DFT results

freestanding (1̄11)-oriented monoclinic HfO₂ (P21/c) thin film with a thickness of 6 cation layers, adsorbate-free, 2 In substituted for Hf and 1 O removed per 44 Å² cell, In one cation layer below the outermost; r2SCAN+rVV10 (remark: this method missed its lab check; includes a move of the O vacancy to the surface); segregation energy from the film's middle (negative if favorable): -0.353 eV per In